When CeLiNaSe3 (P2_1/m) is calculated with r2SCAN+rVV10 shifted to the HSE06 gap, the long-wavelength index of refraction is 2.65, the ion-clamped dielectric constant is 7.03, the RI at 589 nm is 3.51, the Δn (long-wavelength limit) is 0.251, the birefringence at a wavelength of 589 nm is 0.732 and the threshold energy for direct absorption of 1 per micrometer is 1.93 eV.
When C25H35NO4 (P1) is calculated with r2SCAN+rVV10 shifted to the HSE06 gap, the long-wavelength index of refraction is 1.66, the ion-clamped dielectric constant is 2.75, the RI at 589 nm is 1.69, the Δn (long-wavelength limit) is 0.146, the birefringence at a wavelength of 589 nm is 0.173 and the Abbe number is 31.
When Cu2La2O2TeS (P4mm) is calculated with r2SCAN shifted to the HSE06 gap, the long-wavelength index of refraction is 2.63, the ion-clamped dielectric constant is 6.90, the RI at 589 nm is 2.84, the Δn (long-wavelength limit) is 0.081, the birefringence at a wavelength of 589 nm is 0.140 and the threshold energy for direct absorption of 1 per micrometer is 2.44 eV.
When Co3ZnRb2F12 (P-1) is calculated with r2SCAN+U shifted to the HSE06 gap, the long-wavelength index of refraction is 1.60, the ion-clamped dielectric constant is 2.55, the RI at 589 nm is 1.61, the Δn (long-wavelength limit) is 0.090, the birefringence at a wavelength of 589 nm is 0.221 and the threshold energy for direct absorption of 1 per micrometer is 1.59 eV.
When C10H11Cl2NO2 (Pc) is calculated with r2SCAN+rVV10 shifted to the HSE06 gap, the long-wavelength index of refraction is 1.77, the ion-clamped dielectric constant is 3.12, the RI at 589 nm is 1.81, the Δn (long-wavelength limit) is 0.198, the birefringence at a wavelength of 589 nm is 0.225 and the Abbe number is 22.
We ran r2SCAN+U shifted to the HSE06 gap on Li3Mn4O8 (C2/m) and found that its long-wavelength index of refraction is 2.13, its ion-clamped dielectric constant is 4.54, its RI at 589 nm is 2.22, its Δn (long-wavelength limit) is 0.393, its birefringence at a wavelength of 589 nm is 0.452 and its Abbe number is 15.
When CuLiO (I4/mmm) is calculated with r2SCAN shifted to the HSE06 gap, the long-wavelength index of refraction is 2.23, the ion-clamped dielectric constant is 4.96, the RI at 589 nm is 2.40, the Δn (long-wavelength limit) is 0.076, the birefringence at a wavelength of 589 nm is 0.123 and the threshold energy for direct absorption of 1 per micrometer is 3.01 eV.
We ran r2SCAN+rVV10 shifted to the HSE06 gap on PdK2BrCl3 (Amm2) and found that its long-wavelength index of refraction is 1.77, its ion-clamped dielectric constant is 3.13, its RI at 589 nm is 1.82, its Δn (long-wavelength limit) is 0.243, its birefringence at a wavelength of 589 nm is 0.290 and its threshold energy for direct absorption of 1 per micrometer is 3.82 eV.